Calculated properties

gaseous Al(NEt2)3, name: tris(diethylamido)aluminium / PBE0-D3(BJ)//ωB97X-D3(BJ) (remark: not checked against measurements; the ion is at best metastable) / adiabatic electron affinity EA_ad -0.07 eV / negative-ion vertical detachment energy 0.86 eV
gaseous Cu(acac)(CO), name: (acetylacetonato)(carbonyl)copper / ωB97M-V//ωB97X-D3(BJ) (remark: not checked against measurements; the ion is at best metastable) / adiabatic electron affinity EA_ad -0.04 eV / negative-ion vertical detachment energy 0.39 eV